formula, space group, case, functional, remark, result
iridarsenite (iridium diarsenide), -, "temperature: 300, mass of: Ir, mass: 74.9", "Boltzmann equation in r2SCAN, with Ir's mass set to 74.9", -, "average lattice thermal conductivity at 300 K (BTE, r2SCAN) with the atomic mass of one element changed 40.83 W/(m·K); largest eigenvalue of κ_lat (r2SCAN, phonon BTE, T = 300 K, one element's mass altered) 43.88 W/(m·K); minimum over directions of the lattice thermal conductivity κl at 300 K from r2SCAN Boltzmann transport with mass substitution on one element 35.85 W/(m·K); lattice thermal conductivity anisotropy κ_max/κ_min at 300 K with one element's mass changed (BTE, r2SCAN) 1.22; isotopically pure average lattice thermal conductivity at 300 K (r2SCAN, BTE, one element's mass changed) 40.91 W/(m·K); mean relative phonon linewidth at 300 K (BTE, r2SCAN, one element's mass changed) 0.17 %"
MgAl2Te4, I-4, "temperature: 300, mass of: Al, mass: 127.6", "Boltzmann equation in r2SCAN, with Al's mass set to 127.6", -, "average lattice thermal conductivity at 300 K (BTE, r2SCAN) with the atomic mass of one element changed 4.42 W/(m·K); largest eigenvalue of κ_lat (r2SCAN, phonon BTE, T = 300 K, one element's mass altered) 5.57 W/(m·K); minimum over directions of the lattice thermal conductivity κl at 300 K from r2SCAN Boltzmann transport with mass substitution on one element 3.84 W/(m·K); lattice thermal conductivity anisotropy κ_max/κ_min at 300 K with one element's mass changed (BTE, r2SCAN) 1.45; isotopically pure average lattice thermal conductivity at 300 K (r2SCAN, BTE, one element's mass changed) 4.48 W/(m·K); mean relative phonon linewidth at 300 K (BTE, r2SCAN, one element's mass changed) 0.84 %"
tetragonal LiGaPo2, "I-42d, no. 122", "temperature: 300, mass of: Po, mass: 127.6", "Boltzmann equation in r2SCAN+rVV10, with Po's mass set to 127.6", -, "average lattice thermal conductivity at 300 K (BTE, r2SCAN) with the atomic mass of one element changed 2.42 W/(m·K); largest eigenvalue of κ_lat (r2SCAN, phonon BTE, T = 300 K, one element's mass altered) 2.68 W/(m·K); minimum over directions of the lattice thermal conductivity κl at 300 K from r2SCAN Boltzmann transport with mass substitution on one element 2.29 W/(m·K); lattice thermal conductivity anisotropy κ_max/κ_min at 300 K with one element's mass changed (BTE, r2SCAN) 1.17; isotopically pure average lattice thermal conductivity at 300 K (r2SCAN, BTE, one element's mass changed) 2.43 W/(m·K); mean relative phonon linewidth at 300 K (BTE, r2SCAN, one element's mass changed) 1.58 %"
monoclinic Mg2HgTe3, "Cc, no. 9", "temperature: 300, grain: 20, mass of: Hg, mass: 112.4", "Boltzmann equation in r2SCAN+rVV10, with Hg's mass set to 112.4", -, "average lattice thermal conductivity at 300 K (BTE, r2SCAN) with the atomic mass of one element changed 1.70 W/(m·K); largest eigenvalue of κ_lat (r2SCAN, phonon BTE, T = 300 K, one element's mass altered) 1.79 W/(m·K); minimum over directions of the lattice thermal conductivity κl at 300 K from r2SCAN Boltzmann transport with mass substitution on one element 1.53 W/(m·K); lattice thermal conductivity anisotropy κ_max/κ_min at 300 K with one element's mass changed (BTE, r2SCAN) 1.17; isotopically pure average lattice thermal conductivity at 300 K (r2SCAN, BTE, one element's mass changed) 1.72 W/(m·K); mean relative phonon linewidth at 300 K (BTE, r2SCAN, one element's mass changed) 2.60 %"
trigonal ordered Mg0.125Cd0.875O, "P3m1, no. 156", "temperature: 300, mass of: Mg, mass: 112.4", "Boltzmann equation in r2SCAN, with Mg's mass set to 112.4", -, "average lattice thermal conductivity at 300 K (BTE, r2SCAN) with the atomic mass of one element changed 7.95 W/(m·K); largest eigenvalue of κ_lat (r2SCAN, phonon BTE, T = 300 K, one element's mass altered) 9.68 W/(m·K); minimum over directions of the lattice thermal conductivity κl at 300 K from r2SCAN Boltzmann transport with mass substitution on one element 7.08 W/(m·K); lattice thermal conductivity anisotropy κ_max/κ_min at 300 K with one element's mass changed (BTE, r2SCAN) 1.37; isotopically pure average lattice thermal conductivity at 300 K (r2SCAN, BTE, one element's mass changed) 8.24 W/(m·K); mean relative phonon linewidth at 300 K (BTE, r2SCAN, one element's mass changed) 1.36 %"
chalcopyrite BeGeAs2, -, "temperature: 300, mass of: Ge, mass: 118.7", "Boltzmann equation in r2SCAN, with Ge's mass set to 118.7", -, "average lattice thermal conductivity at 300 K (BTE, r2SCAN) with the atomic mass of one element changed 36.63 W/(m·K); largest eigenvalue of κ_lat (r2SCAN, phonon BTE, T = 300 K, one element's mass altered) 37.20 W/(m·K); minimum over directions of the lattice thermal conductivity κl at 300 K from r2SCAN Boltzmann transport with mass substitution on one element 35.51 W/(m·K); lattice thermal conductivity anisotropy κ_max/κ_min at 300 K with one element's mass changed (BTE, r2SCAN) 1.05; isotopically pure average lattice thermal conductivity at 300 K (r2SCAN, BTE, one element's mass changed) 41.62 W/(m·K); mean relative phonon linewidth at 300 K (BTE, r2SCAN, one element's mass changed) 0.21 %"
orthorhombic MgZn2Se3, "Imm2, no. 44", "temperature: 300, mass of: Zn, mass: 112.4", "Boltzmann equation in r2SCAN+rVV10, with Zn's mass set to 112.4", -, "average lattice thermal conductivity at 300 K (BTE, r2SCAN) with the atomic mass of one element changed 9.11 W/(m·K); largest eigenvalue of κ_lat (r2SCAN, phonon BTE, T = 300 K, one element's mass altered) 10.30 W/(m·K); minimum over directions of the lattice thermal conductivity κl at 300 K from r2SCAN Boltzmann transport with mass substitution on one element 8.43 W/(m·K); lattice thermal conductivity anisotropy κ_max/κ_min at 300 K with one element's mass changed (BTE, r2SCAN) 1.22; isotopically pure average lattice thermal conductivity at 300 K (r2SCAN, BTE, one element's mass changed) 9.47 W/(m·K); mean relative phonon linewidth at 300 K (BTE, r2SCAN, one element's mass changed) 1.15 %"
rhombohedral ZnAlSbTe, "R3m, no. 160", "temperature: 300, mass of: Al, mass: 68.0", "Boltzmann equation in r2SCAN, with Al's mass set to 68", -, "average lattice thermal conductivity at 300 K (BTE, r2SCAN) with the atomic mass of one element changed 15.07 W/(m·K); largest eigenvalue of κ_lat (r2SCAN, phonon BTE, T = 300 K, one element's mass altered) 15.10 W/(m·K); minimum over directions of the lattice thermal conductivity κl at 300 K from r2SCAN Boltzmann transport with mass substitution on one element 15.06 W/(m·K); lattice thermal conductivity anisotropy κ_max/κ_min at 300 K with one element's mass changed (BTE, r2SCAN) 1.00; isotopically pure average lattice thermal conductivity at 300 K (r2SCAN, BTE, one element's mass changed) 15.51 W/(m·K); mean relative phonon linewidth at 300 K (BTE, r2SCAN, one element's mass changed) 0.69 %"
trigonal Sr2Bi2Se5, "P-3m1, no. 164", "temperature: 300, mass of: Sr, mass: 207.2", "Boltzmann equation in r2SCAN+rVV10, with Sr's mass set to 207.2", -, "average lattice thermal conductivity at 300 K (BTE, r2SCAN) with the atomic mass of one element changed 1.94 W/(m·K); largest eigenvalue of κ_lat (r2SCAN, phonon BTE, T = 300 K, one element's mass altered) 2.57 W/(m·K); minimum over directions of the lattice thermal conductivity κl at 300 K from r2SCAN Boltzmann transport with mass substitution on one element 0.69 W/(m·K); lattice thermal conductivity anisotropy κ_max/κ_min at 300 K with one element's mass changed (BTE, r2SCAN) 3.70; isotopically pure average lattice thermal conductivity at 300 K (r2SCAN, BTE, one element's mass changed) 1.96 W/(m·K); mean relative phonon linewidth at 300 K (BTE, r2SCAN, one element's mass changed) 2.47 %"
trigonal HfTiInN, "P-3m1, no. 164", "temperature: 300, mass of: Hf, mass: 91.2", "Boltzmann equation in r2SCAN, with Hf's mass set to 91.2", "without scattering by electrons; metallic, and in good metals electrons carry most of the heat; the lattice part leaves out scattering by electrons, so may be too high", "average lattice thermal conductivity at 300 K (BTE, r2SCAN) with the atomic mass of one element changed 15.81 W/(m·K); largest eigenvalue of κ_lat (r2SCAN, phonon BTE, T = 300 K, one element's mass altered) 20.68 W/(m·K); minimum over directions of the lattice thermal conductivity κl at 300 K from r2SCAN Boltzmann transport with mass substitution on one element 6.08 W/(m·K); lattice thermal conductivity anisotropy κ_max/κ_min at 300 K with one element's mass changed (BTE, r2SCAN) 3.40; isotopically pure average lattice thermal conductivity at 300 K (r2SCAN, BTE, one element's mass changed) 16.13 W/(m·K); κL along a at 300 K (BTE, r2SCAN, one element's mass modified) 20.68 W/(m·K)"
orthorhombic ZnGeAsP, "I212121, no. 24", "temperature: 300, mass of: Zn, mass: 9.0", "Boltzmann equation in r2SCAN, with Zn's mass set to 9", -, "average lattice thermal conductivity at 300 K (BTE, r2SCAN) with the atomic mass of one element changed 32.06 W/(m·K); largest eigenvalue of κ_lat (r2SCAN, phonon BTE, T = 300 K, one element's mass altered) 33.38 W/(m·K); minimum over directions of the lattice thermal conductivity κl at 300 K from r2SCAN Boltzmann transport with mass substitution on one element 30.71 W/(m·K); lattice thermal conductivity anisotropy κ_max/κ_min at 300 K with one element's mass changed (BTE, r2SCAN) 1.09; isotopically pure average lattice thermal conductivity at 300 K (r2SCAN, BTE, one element's mass changed) 34.64 W/(m·K); mean relative phonon linewidth at 300 K (BTE, r2SCAN, one element's mass changed) 0.40 %"
Hg2CdZnS4, I-42m, "temperature: 300, mass of: Hg, mass: 112.4", "Boltzmann equation in r2SCAN+rVV10, with Hg's mass set to 112.4", -, "average lattice thermal conductivity at 300 K (BTE, r2SCAN) with the atomic mass of one element changed 1.12 W/(m·K); largest eigenvalue of κ_lat (r2SCAN, phonon BTE, T = 300 K, one element's mass altered) 1.26 W/(m·K); minimum over directions of the lattice thermal conductivity κl at 300 K from r2SCAN Boltzmann transport with mass substitution on one element 0.86 W/(m·K); lattice thermal conductivity anisotropy κ_max/κ_min at 300 K with one element's mass changed (BTE, r2SCAN) 1.47; isotopically pure average lattice thermal conductivity at 300 K (r2SCAN, BTE, one element's mass changed) 1.13 W/(m·K); mean relative phonon linewidth at 300 K (BTE, r2SCAN, one element's mass changed) 3.95 %"
triclinic YWN2, "P-1, no. 2", "temperature: 300, mass of: W, mass: 40.0", "Boltzmann equation in r2SCAN, with W's mass set to 40", -, "average lattice thermal conductivity at 300 K (BTE, r2SCAN) with the atomic mass of one element changed 16.46 W/(m·K); largest eigenvalue of κ_lat (r2SCAN, phonon BTE, T = 300 K, one element's mass altered) 19.58 W/(m·K); minimum over directions of the lattice thermal conductivity κl at 300 K from r2SCAN Boltzmann transport with mass substitution on one element 13.39 W/(m·K); lattice thermal conductivity anisotropy κ_max/κ_min at 300 K with one element's mass changed (BTE, r2SCAN) 1.46; isotopically pure average lattice thermal conductivity at 300 K (r2SCAN, BTE, one element's mass changed) 16.49 W/(m·K); mean relative phonon linewidth at 300 K (BTE, r2SCAN, one element's mass changed) 0.80 %"
Li2ZnSnTe4, I-42m, "temperature: 300, mass of: Sn, mass: 28.1", "Boltzmann equation in r2SCAN, with Sn's mass set to 28.1", -, "average lattice thermal conductivity at 300 K (BTE, r2SCAN) with the atomic mass of one element changed 5.69 W/(m·K); largest eigenvalue of κ_lat (r2SCAN, phonon BTE, T = 300 K, one element's mass altered) 6.92 W/(m·K); minimum over directions of the lattice thermal conductivity κl at 300 K from r2SCAN Boltzmann transport with mass substitution on one element 3.21 W/(m·K); lattice thermal conductivity anisotropy κ_max/κ_min at 300 K with one element's mass changed (BTE, r2SCAN) 2.16; isotopically pure average lattice thermal conductivity at 300 K (r2SCAN, BTE, one element's mass changed) 5.91 W/(m·K); mean relative phonon linewidth at 300 K (BTE, r2SCAN, one element's mass changed) 1.14 %"
In2O3, Pbcn, "temperature: 300, grain: 20, mass of: In, mass: 69.7", "Boltzmann equation in r2SCAN, with In's mass set to 69.7", -, "average lattice thermal conductivity at 300 K (BTE, r2SCAN) with the atomic mass of one element changed 12.85 W/(m·K); largest eigenvalue of κ_lat (r2SCAN, phonon BTE, T = 300 K, one element's mass altered) 13.18 W/(m·K); minimum over directions of the lattice thermal conductivity κl at 300 K from r2SCAN Boltzmann transport with mass substitution on one element 12.58 W/(m·K); lattice thermal conductivity anisotropy κ_max/κ_min at 300 K with one element's mass changed (BTE, r2SCAN) 1.05; isotopically pure average lattice thermal conductivity at 300 K (r2SCAN, BTE, one element's mass changed) 12.87 W/(m·K); mean relative phonon linewidth at 300 K (BTE, r2SCAN, one element's mass changed) 1.60 %"
chalcopyrite magnesium germanium arsenide, -, "temperature: 300, mass of: Mg, mass: 107.9", "Boltzmann equation in r2SCAN, with Mg's mass set to 107.9", -, "average lattice thermal conductivity at 300 K (BTE, r2SCAN) with the atomic mass of one element changed 10.46 W/(m·K); largest eigenvalue of κ_lat (r2SCAN, phonon BTE, T = 300 K, one element's mass altered) 10.64 W/(m·K); minimum over directions of the lattice thermal conductivity κl at 300 K from r2SCAN Boltzmann transport with mass substitution on one element 10.37 W/(m·K); lattice thermal conductivity anisotropy κ_max/κ_min at 300 K with one element's mass changed (BTE, r2SCAN) 1.03; isotopically pure average lattice thermal conductivity at 300 K (r2SCAN, BTE, one element's mass changed) 10.82 W/(m·K); mean relative phonon linewidth at 300 K (BTE, r2SCAN, one element's mass changed) 0.81 %"
orthorhombic lanthanum ferrite, "Pnma, no. 62", "temperature: 300, grain: 20, mass of: Fe, mass: 27.0", "Boltzmann equation in r2SCAN, with Fe's mass set to 27", without scattering by spins, "average lattice thermal conductivity at 300 K (BTE, r2SCAN) with the atomic mass of one element changed 4.88 W/(m·K); largest eigenvalue of κ_lat (r2SCAN, phonon BTE, T = 300 K, one element's mass altered) 5.37 W/(m·K); minimum over directions of the lattice thermal conductivity κl at 300 K from r2SCAN Boltzmann transport with mass substitution on one element 4.51 W/(m·K); lattice thermal conductivity anisotropy κ_max/κ_min at 300 K with one element's mass changed (BTE, r2SCAN) 1.19; isotopically pure average lattice thermal conductivity at 300 K (r2SCAN, BTE, one element's mass changed) 4.90 W/(m·K); κL along a at 300 K (BTE, r2SCAN, one element's mass modified) 4.51 W/(m·K)"
TiMoN2, P63/mmc, "temperature: 300, mass of: N, mass: 3.0", "Boltzmann equation in r2SCAN, with N's mass set to 3", "without scattering by electrons; metallic, and in good metals electrons carry most of the heat; the lattice part leaves out scattering by electrons, so may be too high", "average lattice thermal conductivity at 300 K (BTE, r2SCAN) with the atomic mass of one element changed 80.50 W/(m·K); largest eigenvalue of κ_lat (r2SCAN, phonon BTE, T = 300 K, one element's mass altered) 90.76 W/(m·K); minimum over directions of the lattice thermal conductivity κl at 300 K from r2SCAN Boltzmann transport with mass substitution on one element 59.98 W/(m·K); lattice thermal conductivity anisotropy κ_max/κ_min at 300 K with one element's mass changed (BTE, r2SCAN) 1.51; isotopically pure average lattice thermal conductivity at 300 K (r2SCAN, BTE, one element's mass changed) 149.24 W/(m·K); κL along a at 300 K (BTE, r2SCAN, one element's mass modified) 90.76 W/(m·K)"
chalcopyrite BeSnAs2, -, "temperature: 300, mass of: As, mass: 118.7", "Boltzmann equation in r2SCAN+rVV10, with As's mass set to 118.7", -, "average lattice thermal conductivity at 300 K (BTE, r2SCAN) with the atomic mass of one element changed 23.58 W/(m·K); largest eigenvalue of κ_lat (r2SCAN, phonon BTE, T = 300 K, one element's mass altered) 24.64 W/(m·K); minimum over directions of the lattice thermal conductivity κl at 300 K from r2SCAN Boltzmann transport with mass substitution on one element 21.45 W/(m·K); lattice thermal conductivity anisotropy κ_max/κ_min at 300 K with one element's mass changed (BTE, r2SCAN) 1.15; isotopically pure average lattice thermal conductivity at 300 K (r2SCAN, BTE, one element's mass changed) 24.24 W/(m·K); mean relative phonon linewidth at 300 K (BTE, r2SCAN, one element's mass changed) 0.36 %"
monoclinic MgBe2S3, "Cc, no. 9", "temperature: 300, mass of: S, mass: 79.0", "Boltzmann equation in r2SCAN, with S's mass set to 79", -, "average lattice thermal conductivity at 300 K (BTE, r2SCAN) with the atomic mass of one element changed 23.39 W/(m·K); largest eigenvalue of κ_lat (r2SCAN, phonon BTE, T = 300 K, one element's mass altered) 23.93 W/(m·K); minimum over directions of the lattice thermal conductivity κl at 300 K from r2SCAN Boltzmann transport with mass substitution on one element 22.82 W/(m·K); lattice thermal conductivity anisotropy κ_max/κ_min at 300 K with one element's mass changed (BTE, r2SCAN) 1.05; isotopically pure average lattice thermal conductivity at 300 K (r2SCAN, BTE, one element's mass changed) 24.41 W/(m·K); mean relative phonon linewidth at 300 K (BTE, r2SCAN, one element's mass changed) 0.64 %"
chalcopyrite zinc germanium phosphide, -, "temperature: 300, mass of: P, mass: 74.9", "Boltzmann equation in r2SCAN, with P's mass set to 74.9", -, "average lattice thermal conductivity at 300 K (BTE, r2SCAN) with the atomic mass of one element changed 28.39 W/(m·K); largest eigenvalue of κ_lat (r2SCAN, phonon BTE, T = 300 K, one element's mass altered) 28.41 W/(m·K); minimum over directions of the lattice thermal conductivity κl at 300 K from r2SCAN Boltzmann transport with mass substitution on one element 28.35 W/(m·K); lattice thermal conductivity anisotropy κ_max/κ_min at 300 K with one element's mass changed (BTE, r2SCAN) 1.00; isotopically pure average lattice thermal conductivity at 300 K (r2SCAN, BTE, one element's mass changed) 29.61 W/(m·K); mean relative phonon linewidth at 300 K (BTE, r2SCAN, one element's mass changed) 0.46 %"
orthorhombic lithium metathiogermanate, "Cmc21, no. 36", "temperature: 300, mass of: Ge, mass: 28.1", "Boltzmann equation in r2SCAN, with Ge's mass set to 28.1", -, "average lattice thermal conductivity at 300 K (BTE, r2SCAN) with the atomic mass of one element changed 6.74 W/(m·K); largest eigenvalue of κ_lat (r2SCAN, phonon BTE, T = 300 K, one element's mass altered) 7.92 W/(m·K); minimum over directions of the lattice thermal conductivity κl at 300 K from r2SCAN Boltzmann transport with mass substitution on one element 5.78 W/(m·K); lattice thermal conductivity anisotropy κ_max/κ_min at 300 K with one element's mass changed (BTE, r2SCAN) 1.37; isotopically pure average lattice thermal conductivity at 300 K (r2SCAN, BTE, one element's mass changed) 6.83 W/(m·K); mean relative phonon linewidth at 300 K (BTE, r2SCAN, one element's mass changed) 1.50 %"
zinc-blende magnesium telluride, -, "temperature: 300, mass of: Mg, mass: 112.4", "Boltzmann equation in r2SCAN, with Mg's mass set to 112.4", -, "average lattice thermal conductivity at 300 K (BTE, r2SCAN) with the atomic mass of one element changed 9.21 W/(m·K); largest eigenvalue of κ_lat (r2SCAN, phonon BTE, T = 300 K, one element's mass altered) 9.21 W/(m·K); minimum over directions of the lattice thermal conductivity κl at 300 K from r2SCAN Boltzmann transport with mass substitution on one element 9.21 W/(m·K); lattice thermal conductivity anisotropy κ_max/κ_min at 300 K with one element's mass changed (BTE, r2SCAN) 1.00; isotopically pure average lattice thermal conductivity at 300 K (r2SCAN, BTE, one element's mass changed) 9.63 W/(m·K); mean relative phonon linewidth at 300 K (BTE, r2SCAN, one element's mass changed) 1.18 %"
chalcopyrite silver aluminum telluride, -, "temperature: 300, mass of: Al, mass: 108.0", "Boltzmann equation in r2SCAN+rVV10, with Al's mass set to 108", -, "average lattice thermal conductivity at 300 K (BTE, r2SCAN) with the atomic mass of one element changed 1.72 W/(m·K); largest eigenvalue of κ_lat (r2SCAN, phonon BTE, T = 300 K, one element's mass altered) 1.76 W/(m·K); minimum over directions of the lattice thermal conductivity κl at 300 K from r2SCAN Boltzmann transport with mass substitution on one element 1.70 W/(m·K); lattice thermal conductivity anisotropy κ_max/κ_min at 300 K with one element's mass changed (BTE, r2SCAN) 1.03; isotopically pure average lattice thermal conductivity at 300 K (r2SCAN, BTE, one element's mass changed) 1.72 W/(m·K); mean relative phonon linewidth at 300 K (BTE, r2SCAN, one element's mass changed) 3.51 %"